Computed values

r²SCAN+U gives Cr2NbO6 (Pbcn) a heat of formation of -2.51 eV per atom.
r²SCAN+rVV10 predicts that Hf2PtS5 (P-1) has a heat of formation of -1.44 eV per atom.
DFT-r2SCAN predicts that CuSrTi (Cmcm) has a heat of formation of 0.05 eV per atom.
DFT-r2SCAN predicts that Ga3MoZr (P-1) has a heat of formation of -0.38 eV per atom.
DFT-r2SCAN gives Ga2HfO5 (C2/c) a heat of formation of -2.62 eV per atom.
DFT-r2SCAN gives InGe2 (C2/m) a heat of formation of 0.02 eV per atom.
DFT-r2SCAN predicts that Cu3MoO6 (P-1) has a heat of formation of -1.20 eV per atom.
r²SCAN+rVV10 gives Sc2Se3 (C2/m) a heat of formation of -1.97 eV per atom.